compound & space group & case & functional & remark & result \\
\hline
amorphous InGaZnO4 of low density (5.24 g/cm³) & - & H atom (neighbours Ga at 1.72 Å (which has 4 O), Zn at 1.74 Å (3 O); nearest O at 2.48 and 2.61 Å) at an O vacancy holding one H (charge 0; as H on metal; the missing O was bonded to 2 Ga and 1 Zn; nearest metals Ga at 1.7 Å, Zn at 2.0 Å, Ga at 2.3 Å, Zn at 3.0 Å and Zn at 3.4 Å) & HSE06 on r2SCAN geometries & not checked against measurements; a learned potential made the glass; it may ionize in a larger cell; this form is never the stable one in HSE06 & isotropic ¹H hyperfine coupling 8.1 MHz; principal ¹H hyperfine value (smallest in size) 6.9 MHz; principal ¹H hyperfine value (middle in size) 7.3 MHz; principal ¹H hyperfine value (largest in size) 10.1 MHz \\
(0001)-oriented wurtzite Al$_{0.67}$Sc$_{0.33}$N between short-circuited titanium-terminated TiN(111) electrodes & - & 8 cation planes thick, ordered alloy with zigzag chains of the rarer cation, rock-salt TiN strained to fit the film, single domain, with Y in place of all the outermost cations at its top interface & LDA on r2SCAN+rVV10 geometries & not checked against measurements; the electrode is strained by up to 5.6%; an interface reacted; carriers spilled into the film in r2SCAN+rVV10, so barriers and fields reflect a pinned band edge, not the interface & difference between the polarities in the two interfaces' mean electron barrier (polarized up minus down) 0.24 eV \\
quartz-type germania & - & H-Y pair (H$_{i}$–Y$_{Ge}$), minimum-energy configuration at every charge state & r2SCAN meta-GGA & not checked against measurements & lowest principal value of the elastic dipole (positive if it expands the crystal) (charge 0) 0.2 eV; middle principal value of the elastic dipole (positive if it expands the crystal) (charge 0) 3.4 eV; highest principal value of the elastic dipole (positive if it expands the crystal) (charge 0) 10.9 eV \\
Pt & Fm-3m & open step along [11-2] on the (111) surface, unreconstructed, one layer high, from the vicinal (465) surface with terraces 13.8 Å wide & GGA-PBEsol & the same calculation in r2SCAN+rVV10 missed its lab check & step formation energy per period 707 meV; step formation energy per length 147.5 meV/Å \\
α-Al2O3 & R-3c & Ta on Al's site, net spin 2 μB at charge 0 and 3 μB at charge -1 & r2SCAN meta-GGA & this method missed its lab check & transition level above valence band (0/-1) 5.97 eV; transition level below conduction band (0/-1) 1.18 eV \\
amorphous Si$_{28}$B$_{24}$N$_{54}$C$_{8}$H$_{10}$ cell representing SiBCN with 8 at.% H & - & one NO molecule, at one cell's bottleneck, in a ring of 2 Si, 5 B, 2 C and 5 N atoms, centred 1.23 Å from the nearest atom of the undisturbed glass, closest contact O to H 1.81 Å & transition-state theory on r2SCAN+rVV10 & not checked against measurements; the glass is a bond-switching model; the search can miss sites where the gas takes an electron or reacts; may hold only below about 10^4 Pa; for the intact gas, which may also react with the glass; uncertain by an order of magnitude or more; a real film may be far more permeable & log10 of the permeability in mol/(m s Pa) (that cell's, dilute gas, 25 °C) -39.9 \\
cubic ordered Mg$_{0.25}$Zn$_{0.75}$Se & P$\bar{4}$3m, cubic & Mg-site Cr (Cr$_{Mg}$), alloy with ordered site occupancies & DD-RSH-CAM & less sure for a partly filled d or f shell; this method missed its lab check & transition level above valence band (+1/0) 0.52 eV; transition level below conduction band (+1/0) 2.85 eV; transition level above valence band (0/-1) 3.06 eV; transition level below conduction band (0/-1) 0.31 eV \\
free h-BN monolayer in vacuum & - & one impact of a neutral 25 eV Ne atom, perpendicular incidence, target point 0.1 Å from the highest B, line 0.10 Å from the top B atom and 1.38 Å from the top N atom, substrate at 0 K, depth zero at the host's highest atom and negative above it & r2SCAN molecular dynamics & one trajectory, not a mean & gain in potential energy (at 49.7 fs) 14.13 eV; gain in potential energy (at 89.8 fs) 12.94 eV; gain in potential energy (at 172.7 fs) 9.77 eV \\
a (110) superlattice of perovskite SrTiO3 and SrZrO3 & - & 3 and 1 cation planes in turn, stress-free, space group P21, pseudocubic axes a ≤ b & DFT-LDA & not checked against measurements; the cell is polar, so this may be a frozen ferroelectric's response; omits the quantum motion that keeps real SrTiO3 non-polar & ionic polarization from formal charges 12.5 μC/cm² \\
monoclinic HfO2 & P21/c & La on Hf's site next to Lu on Hf's site, charge -1, spin 1/2, about C1 symmetry, nucleus: Hf with 7 O at 2.04 to 2.22 Å, 3.03 Å from the atom with the most spin & PBEsol on HSE06 geometries & this charge is never the stable one; the isotropic part lacks core polarization & isotropic ¹⁷⁷Hf hyperfine coupling a -6.21 MHz; axial ¹⁷⁷Hf hyperfine coupling b (A∥ = a + 2b) -0.28 MHz \\
HCOOH* dissociation into COOH* + H* on the Ir(111) surface at an acac coverage of 1.9 nm⁻² & - & 1.61 nm² cell, acac: acetylacetonate & rev-vdW-DF2 & not checked against measurements & reaction energy (each species adsorbed separately) -0.89 eV \\
amorphous In-Ga mixed oxide with a molar In-to-Ga ratio of 3:1 & - & In atom (bonded to 5 O; 3.42 Å from the defect) at interstitial H (charge +1; as a hydroxyl; nearest metals In at 2.7 Å, In at 2.7 Å, In at 2.8 Å, In at 2.9 Å and In at 3.0 Å) & HSE06 on r2SCAN geometries & such values missed their lab check, which had only other elements; a learned potential made the glass; includes a lasting rearrangement of the glass; the sign means little, as η is near 1 & quadrupole coupling C_Q of ¹¹⁵In -150 MHz \\